Calculated properties

## Ga8Al3 [C2/m], neutral aluminum vacancy (next to 1 Al and 11 Ga), 44-atom cell, Ga-rich
r2SCAN results
remark: doubtful
E_form: 0.2 eV

## ScPdIn2 [Cmcm], (001) surface, 14.5 Å film
HSE12s results
calculated bandgap energy: 0.0 eV

## Cu3AuAg2Zn8 [Pm]
PET-OMat-S (machine-learned potential) results
Debye temperature from elastic wave velocities: 228.2 K

## ordered Ba2Sr0.25Ca0.75NBi [I4/mmm]
HSE06 results
calculated bandgap energy: 0.2 eV

## Fr9BiSb2 [Immm]
HSE06 results
avg. distance from Sb to its 8 NNs: 4.098 Å

## CaCo2BP [I4mm]
PBEsol+DMFT results
largest long-lived d-shell local moment in the paramagnetic state: 0.070 μB
maximum short-time (τ = 0) d-shell moment: 1.379 μB

## ScHf2Mn9 [C2/m], neutral manganese-on-hafnium antisite, 36-atom cell, from the pure elements
r2SCAN results
remark: doubtful: the cell may not be fully relaxed
E_form: 1.3 eV

## layered perovskite Sr2RuO4 [I4/mmm], (100) surface, 7.7 Å film
HISS+SOC results
remark: doubtful: it includes the strain energy of another functional's geometry
surface energy γ: 1.1 J/m2

## TiIr2Ga [P4/mmm]
LDA results
electronic DOS in a window of about ±0.4 eV centered on the Fermi energy: 0.585 states/eV per atom

## Sc4PdZnGa2, slab cut parallel to the (11-20) plane, about 9 Å thick ({110} on the underlying cubic axes), with In for the outermost Ga
HSE12s results
WF: 3.8 eV

## lead palladium oxide (PbPdO2) [Imma], chromium dopant on a palladium site, 1 in 8
HSE06 results
electronic DOS in a window of about ±0.4 eV centered on the Fermi energy: 0.003 states/eV per atom
net magnetic moment of the simulation cell (spin only): 4 μB
maximum site-projected spin moment: 3.121 μB

## BaSn2Te3 [Pmc21]
HSE06 results
calculated Eg (direct): 0.939 eV

## ordered SnS1.5Te0.5 [Pmc21], 2D sheet, 2 layers
rVV10 results
electronic DOS in a window of about ±0.2 eV centered on the Fermi energy: 0.219 states/eV per atom

## zinc monoselenide (ZnSe) [P42/mnm], (001) facet, 12.0 Å film
r²SCAN+D3(BJ) results
EA: 3.6 eV
measured: ZnSe (F-43m): electron affinity 4.09 eV (300 K)

## BaSr2Hf3O9 [P4/mmm], neutral strontium self-interstitial, 30-atom cell, from the pure elements
rev-vdW-DF2 results
remark: doubtful: it includes the strain energy of another functional's geometry
E_form: 7.1 eV

## CaAg2GaS4 [I-42m]
HSE06 results
calculated bandgap energy: 0.0 eV

## Ti3GaN [P4/mbm]
PBEsol results
bulk elastic modulus: 178 GPa

## magnesium ferrite (MgFe2O4) [P2/m]
revPBE0 results
remark: doubtful: a label or description may not fit the structure that was computed
calculated width of the largest electronic gap close to EF: 4.886 eV
calculated energy gap between occupied and unoccupied states: 4.886 eV
maximum site-projected spin moment: 3.993 μB
measured: MgFe2O4 (spinel, Fd-3m): ordered moment 3.89 μB (for Fe, Fe3+ on tetrahedral A site, 14 mol% Mg on A sites, neutron diffraction)

## K2S2O5 [P21/m], neutral sulfur vacancy (next to 2 O), 36-atom cell, from the pure elements
HSE06 results
remark: doubtful: it includes the strain energy of another functional's geometry
E_form: 3.0 eV

## NbW2Mo3 [Cmmm]
PET-MAD-S 1.6 (machine-learned potential) results
remark: without LO-TO splitting
highest-frequency Γ mode without LO–TO splitting: 238 cm-1

## (110) BaGaTaO5 surface [C2/c], 10.7 Å film
r2SCAN results
ionization potential (IP): 5.6 eV

## ordered LiBa0.5Sr0.25Ca0.25Bi [C2/m]
LC-ωPBE results
calculated bandgap energy: 4.7 eV

## MgCd2Se3 [P1], chlorine dopant on a selenium site (site 1 of 6), 1 in 12
GAM results
calculated width of the largest electronic gap close to EF: 1.065 eV
calculated energy gap between occupied and unoccupied states: 0.000 eV

## Pt2AuSn4 [R-3m], Al substituting for Sn (6-fold site), 1 in 16
r2SCAN results
unit-cell edge length a: 4.369 Å
unit cell dimension c: 27.65 Å
average distance from the impurity site to the 6 nearest atoms: 2.778 Å
relative change in mean atomic volume: -1.290 %